Simulation summary

Formula & Space group & Method & Mean Ta–neighbor distance (8 nearest neighbors) [Å] \\
\hline
PtMo$_{3}$Nb$_{2}$Ta$_{2}$ & Pmmm & r²SCAN & 2.787 \\
NbTa$_{5}$S$_{4}$ & Cmmm & r2SCAN+D3(BJ) & 2.717 \\
Ta3Nb2Mo & Cmmm & r²SCAN & 2.853 \\
WNbTa$_{4}$ & Amm2 & r²SCAN & 2.844 \\
Co$_{3}$Fe$_{3}$Ti$_{2}$TaSi$_{3}$ & Imm2 & r²SCAN & 2.496 \\
TaNbW8Mo2 & P-1 & r²SCAN & 2.768 \\
Cu$_{3}$Co$_{6}$NbTa$_{2}$ & Immm & GGA-PBEsol & 2.499 \\